Calculated properties

[r²SCAN] C1 Ti3 [R3̄m], (101̄7) facet: surface energy = 2.1 J/m2
[r²SCAN+rVV10] Hf1 Li3 N3 Sn1 [P3m1]: formation energy = -1.0 eV/atom
[r²SCAN+U] spinel Ni₂GeO₄: bulk modulus = 208 GPa [lab value: bulk modulus = 203 GPa]
[HSE] Cl1 Ge1 N1 [R3m]: calculated least direct gap = 2.04 eV